First-principles data

Formula	Functional	Energy above hull [meV/atom]	Density [g/cm³]	observed
chlorothionite K2CuSO4Cl2	r²SCAN+U	0.0	2.67	density = 2.678 g/cm³ (chlorothionite, calculated from cell, X-ray cell)